DFT results

We ran DD-r²SCAN on P on Si's site next to interstitial O in α-quartz SiO2 in P3221 (net spin 1 μB at charge 0 and 0 μB at charge -1, in a metastable form at charge 0) (remark: from an extrapolated curve; such barriers missed their lab check, and real ones can be far lower) and found that its classical barrier for hole capture at charge state -1 (configuration-coordinate diagram) is 1.80 eV.
When the H<sub>i</sub>–H<sub>i</sub> center in beta-Si<sub>3</sub>N<sub>4</sub> (spin state with total moment 0 μB for defect charge +2 and 1 μB for defect charge +1) is calculated with HISS (remark: one charge is never the lowest (negative U); the pair isn't bound at some charges; one vibration describes it poorly; such barriers missed their lab check, and real ones can be far lower), the classical barrier for hole capture at charge state +1 (configuration-coordinate diagram) is 0.04 eV.